PBE+U gives calcite-type ZnCO3 a maximum phonon frequency at Γ (simulation cell) of 1370 cm^-1.
PET-OMAD-S (machine-learned potential) gives tetragonal ordered Sn0.375Si0.625 (space group I-42m) a maximum phonon frequency at Γ (simulation cell) of 320.5 cm^-1.
optB88-vdW gives cubic HgTe (space group F-43m) a maximum phonon frequency at Γ (simulation cell) of 122.1 cm^-1.
MACE-MPA-0+D3(BJ) (machine-learned potential) gives rhombohedral AlScBaB2O7 (space group R3) a maximum phonon frequency at Γ (simulation cell) of 1232 cm^-1.